DFT results

When monoclinic YSc2In3Se6 (C2/m) is calculated with r2SCAN+rVV10, the formation energy is -1.41 eV per atom.

We ran r2SCAN+D3(BJ) on trigonal Bi2STeCl2 (P3m1) (+2% axial strain in the [0001] direction) (remark: without LO-TO splitting) and found that its highest zone-center phonon is 250 cm⁻¹.

When BaMg2AuZn (I4mm) is calculated with HSE06 (remark: doubtful: it includes the strain energy of another functional's geometry), the formation energy is -0.37 eV per atom.

We ran r²SCAN on cubic Nb6RuSn (Pm-3) and found that its electron-phonon coupling constant λ is 0.595 and its electrons' mean free path at 300 K is 2.777 nm.

When Sr3SiCl2 (Immm) is calculated with PET-MAD-S 1.6 (machine-learned potential), the volume is 31.4 Å³ per atom.

When trigonal ordered Ta0.5Nb0.5Mo2 (P-3m1) is calculated with HSE06, the calculated band gap is 0.00 eV.

When tetragonal SrSiN2 (I-42d) is calculated with PBEsol, the hole mass (harmonic mean over directions) is 1.283 m_e, the shear modulus (Hill average) is 72.16 GPa, the Young's modulus (Hill average) is 184.6 GPa, the elastic constant C11 is 307.7 GPa and the elastic constant C12 is 73.12 GPa.

When trigonal ZnS (P3m1) (-1.5% biaxial strain parallel to (10-10)) is calculated with PBEsol, the lowest optical phonon at the zone centre (negative if imaginary) is 32.03 cm⁻¹.

We ran PBEsol+SOC on orthorhombic ordered Si0.5Ge0.5 (Pmma) and found that its calculated smallest direct gap is 0.442 eV.

We ran r²SCAN on rhombohedral Pb2HgSn2S5 (R-3m) and found that its electron effective mass is 0.26 electron masses.

We ran PBEsol on tetragonal HfAg (P4/nmm) and found that its elastic constant C13 is 111.5 GPa, its elastic constant C33 is 172.5 GPa, its elastic constant C44 is 85.33 GPa, its Poisson's ratio (Hill average) is 0.308, its longitudinal speed of sound in a polycrystal is 4.085 km/s and its transverse speed of sound in a polycrystal is 2.152 km/s.

We ran HSE06 on monoclinic RhCuTe4 (P2/m) (at a pressure of 4 GPa) and found that its density of states within about 0.2 eV of the Fermi level is 0.272 states/eV per atom.

When tetragonal CaRh2GaSi (I4mm) (at a pressure of 10 GPa) is calculated with PBEsol (remark: without LO-TO splitting), the highest zone-center phonon is 413 cm⁻¹.

We ran r²SCAN on trigonal KNaTeBr6 (P312) (+1% axial strain in the [11-20] direction) and found that its volume is 36.7 Å³ per atom.

We ran PBEsol on cubic SrCaAuSb (F-43m) and found that its hole mass (harmonic mean over directions) is 0.095 m_e, its shear modulus (Hill average) is 24.58 GPa, its Young's modulus (Hill average) is 62.74 GPa, its elastic constant C11 is 93.44 GPa and its elastic constant C12 is 23.34 GPa.

When In3Ga3P5As (P3m1) is calculated with PET-OMat-S (machine-learned potential), the volume is 24.1 Å³ per atom.

When trigonal BaSrSeSO8 (P3m1) (+0.5% biaxial strain parallel to (10-10)) is calculated with HSE06, the calculated band gap is 6.19 eV.

When rhombohedral Ag3VS3Se (R3m) is calculated with HSE06, the lattice constant a is 8.754 Å, the lattice constant c is 10.29 Å, the density is 4.011 g/cm³ and the mean distance to the nearest neighbour is 2.334 Å.

When monoclinic InTaSe4 (P2/c) (+1% axial strain in the [100] direction) is calculated with MS2, the density of states within about 0.4 eV of the Fermi level is 0.147 states/eV per atom.

When orthorhombic MnNiO2 (Cmmm) (at a pressure of 8 GPa) is calculated with r²SCAN, the density of states within about 0.2 eV of the Fermi level is 0.425 states/eV per atom, the spin polarisation near the Fermi level is 28.46 % and the largest spin moment on one atom is 4.267 μB.

We ran r2SCAN+SOC on monoclinic Cd6S4TeSe (Cm) and found that its electron effective mass is 0.13 electron masses.

We ran SCAN on cubic LaAg (Pm-3m) (using the LaIn cell parameters) and found that its calculated band gap is 0.00 eV. As measured, unstrained LaAg (Pm-3m) has a band gap of 0 eV (a metal, no gap).

We ran HSE06 on monoclinic ordered Hf3Ta0.5Nb0.5Al2 (C2/m) and found that its formation energy is -0.31 eV per atom.

When trigonal Ag3CuAl6 (P-3m1) is calculated with PBEsol (remark: without LO-TO splitting), the highest zone-center phonon is 357 cm⁻¹.